r2SCAN on HSE06 geometries gives nitrogen substituting for oxygen complexed with a zinc-on-gallium antisite defect (NO–ZnGa) in monoclinic InGaZnO4 (IGZO) (P2/m) (Ga and Zn ordered in rows, charge +1, spin 1/2, on the O site with 2 Ga and 2 Zn at a mean 1.99 Å, about Cs symmetry, nucleus: Zn with 4 O at 1.98 to 2.20 Å and 1 N at 2.20 Å, 2.2 Å from the atom with the most spin, mean of 2 alike) (remark: this charge is never the stable one; the isotropic part lacks core polarization) a ⁶⁷Zn Fermi contact parameter a of 8.29 MHz and a ⁶⁷Zn anisotropic hyperfine constant b (A∥ = a + 2b) of 4.18 MHz.

DFT-HSE06 predicts that Ge on Si's site next to Zn on Si's site in diamond cubic Si (Fd-3m) (charge +1, spin 3/2, about C3v symmetry, nucleus: Zn with 3 Si at 2.44 to 2.45 Å and 1 Ge at 2.49 Å, part of the defect and with the most spin) (remark: the ground state is unsure; probably depends on the cell's size; sensitive to the k-mesh; the isotropic part lacks core polarization) has a ⁶⁷Zn Fermi contact parameter a of -20.0 MHz and a ⁶⁷Zn anisotropic hyperfine constant b (A∥ = a + 2b) of -0.10 MHz.